Simulation summary

[BLYP] ferroelectric lithium tantalate: sound velocity, longitudinal = 5.58 km s⁻¹, transverse speed of sound = 3.33 km s⁻¹, Debye temperature = 492 K [experimental value: longitudinal speed of sound 6.19 km/s (acoustic velocity for backward Brillouin scattering), transverse speed of sound 3.514 km/s (trigonal, 298 K, Hill average of single-crystal elastic constants), Debye temperature 452 K (single crystal, diffraction)]